BLYP predicts that Ba3P2O2Se6 in P-3m1, #164 has a calculated VBM–CBM gap of 1.22 eV.
MACE-MPA-0 (machine-learned potential) predicts that Lu2AsBi in P4/nmm, #129 has a heat of formation of -0.69 eV/atom.
LAK gives Sc4PdAg3 in P4/mmm, #123 an electronic density of states near the Fermi level (within about 0.2 eV) of 0.696 states/eV per atom.
evGW0@r2SCAN predicts that ordered AgAl0.5Ga0.5S0.5Se1.5 in P1, #1 has a calculated VBM–CBM gap of 2.26 eV.
DFT-PBEsol gives ordered TiTa0.5Nb0.5NiAl5 in I4/mmm, #139 a lowest Γ-point phonon frequency excluding acoustic modes (imaginary reported as negative) of 77.69 1/cm.
PET-MAD-S 1.6 (machine-learned potential) predicts that ordered Ba0.5Ca0.5Se0.5Te0.5 in R3m, #160 has an elastic modulus C44 of 30.55 GPa, an isotropic Poisson ratio (VRH) of 0.262, a polycrystalline longitudinal sound velocity of 3.873 km s⁻¹, a shear sound speed (polycrystalline) of 2.199 km s⁻¹ and a Debye temperature (elastic) of 224.2 K.
DFT-r2SCAN predicts that CdHfO3 in R-3, #148 (cell parameters taken from ZnHfO3) (remark: doubtful) has a harmonic average of the effective mass of holes over crystal directions of 1.322 m_e.
DFT-r2SCAN predicts that Co8Sn in I4/mmm, #139 (spin-polarized, FM) has an electronic density of states near the Fermi level (within about 0.4 eV) of 0.745 states/eV per atom, a spin polarisation of the electronic states near the Fermi level of -59.62 % and a max. atomic spin moment ms of 1.821 Bohr magnetons.
DFT-PBEsol predicts that MgAgCd2Te4 in Ama2, #40 has an electronic density of states near the Fermi level (within about 0.4 eV) of 0.447 states/eV per atom, a VRH shear modulus G of 8.91 GPa, a Hill Young's modulus EH of 24.95 GPa, an isotropic Poisson ratio (VRH) of 0.400, a polycrystalline longitudinal sound velocity of 3.119 km s⁻¹ and a shear sound speed (polycrystalline) of 1.276 km s⁻¹.
DFT-PBEsol predicts that Ti3Se4 in P63/m has a heat of formation of -1.28 eV/atom.
rev-vdW-DF2 gives SnTiS3Te in P3m1, #156 an electronic density of states near the Fermi level (within about 0.2 eV) of 0.640 states/eV per atom.
DFT-PBEsol predicts that BaOsGeO6 in P-31c has a mean atomic volume of 14.4 Å³ per atom.
PET-OMat-S (machine-learned potential) gives CoPd2Ni5 in Cmmm, #65 a heat of formation of 0.03 eV/atom.
MS2 predicts that Li4SiGeS6 in P1 (remark: doubtful: it includes the strain energy of another functional's geometry) has a heat of formation of -1.09 eV/atom.
DFT-r2SCAN predicts that Ta6NbWC4N4 in Fmm2, #42 (uniaxially strained by -1% along [010]) has an a of 5.750 Å, a b lattice parameter of 5.892 Å, a length of lattice vector c of 20.65 Å, a calculated density of 13.93 g/cm^3, a mean NN distance of 2.216 Å and a shortest bond length from W to its first coordination sphere of 2.227 Å.
DFT-PBEsol gives Zr2GaB in R-3m, #166 an elastic modulus C13 of 90.77 GPa, an elastic modulus C33 of 136.0 GPa, an elastic modulus C44 of 83.45 GPa, an isotropic Poisson ratio (VRH) of 0.280, a polycrystalline longitudinal sound velocity of 5.566 km s⁻¹ and a shear sound speed (polycrystalline) of 3.075 km s⁻¹.